DFT results

With r2SCAN molecular dynamics, we obtain for the recoil ejection of HfBr2 from the surface of initially bare monoclinic HfO2(-111), then modified (O replaced by 2 Br: 0.8 per nm²) (kick along the outward normal to the group HfBr2 as a whole with ligands that it shared with its neighbours, which has 5 Hf-O and 3 Br-Hf bonds to the surface and whose Hf lies 1.98 Å below the highest atom, 1.31 nm² cell at 0 K, one trajectory after a recoil of 18.18 eV, the departing fragment being the kicked atoms with any ligands that hung on them, less any that have broken away) an inward force on the departing fragment at 172.42 fs of 1.47 eV/Å, an inward force on the departing fragment at 220.42 fs of 0.65 eV/Å and an inward force on the departing fragment at 283.32 fs of -0.38 eV/Å.